- reidite (zirconium(IV) silicate) in I4₁/a, no. 88, at 4 GPa: HSE06 calculated bandgap energy 6.12 eV [experiment: ZrSiO4 (phase not stated) at ambient pressure: band gap 6.5 eV (approximate)]